Simulation summary

| Crystal | Symmetry | Case | Theory | Remark | Result | measured |
|---|---|---|---|---|---|---|
| PbSi3CGe3 | Pmm2 | +3.6% biaxial strain in the (100) plane, other dimensions held | DFT-PBEsol | - | wavenumber of the lowest-lying optical phonon at the Brillouin zone centre (negative if imaginary) 74.67 cm^-1 | - |
| NaKSeO4 | I-4 | - | SevenNet-l3i5 (machine-learned potential) | - | formation enthalpy -1.4 eV atom⁻¹ | - |
| Sc3Tl2InSe6 | C2/m | - | MS0 | - | formation enthalpy -1.3 eV atom⁻¹ | - |
| Ba6S5Te | C2/m | +2.25% shear strain between [001] and [010] | DFT-PBEsol | without LO-TO splitting | highest phonon wavenumber at q = 0 (without LO–TO splitting) 217 cm^-1 | - |
| Ga3Al2P3Sb2 | Imm2 | -2% biaxial strain in the (001) plane | DFT-PBEsol | - | strain energy 6.689 meV/atom; mean in-plane stress σ∥ (positive = tensile) -2.359 GPa | - |
| Sr2ZnIn3 | Cm | - | DFT-PBEsol | - | bulk modulus B 41 GPa | - |
| Li4OBr2 | I4/mmm | +2.25% uniaxial strain along [110] | PET-MAD-S 1.6 (machine-learned potential) | - | wavenumber of the lowest-lying optical phonon at the Brillouin zone centre (negative if imaginary) 82.30 cm^-1 | - |
| fluorite-type SnO2 | Fm-3m | - | DFT (LDA) | doubtful: it includes the strain energy of another functional's geometry | formation enthalpy -1.8 eV atom⁻¹ | SnO2 (tetragonal, P42/mnm): formation enthalpy = -580.7 kJ/mol (298 K) |
| Ba2Cd3AgGe4 | C222 | - | DFT-HSE06 | - | formation enthalpy -0.4 eV atom⁻¹ | - |
| TiWSSe3 | P3m1 | - | rVV10 | - | average volume per atom 21 Å3/atom | - |
| La2AgIn3 | P3m1 | at 6 GPa | DFT-r2SCAN | - | unit-cell edge length a 4.819 Å; lattice parameter c 7.610 Å; density ρ 7.923 g/cm3; ⟨dNN⟩ 2.966 Å; shortest In–neighbor distance in the first coordination shell 2.820 Å; longest center-to-vertex distance in the In coordination polyhedron 3.673 Å | - |
| Sc6O | P-31m | at 1.5 GPa | DFT-r2SCAN | - | unit-cell edge length a 5.666 Å; lattice parameter c 5.180 Å; density ρ 3.295 g/cm3; ⟨dNN⟩ 2.231 Å; shortest Sc–neighbor distance in the first coordination shell 2.231 Å; longest center-to-vertex distance in the Sc coordination polyhedron 2.231 Å | - |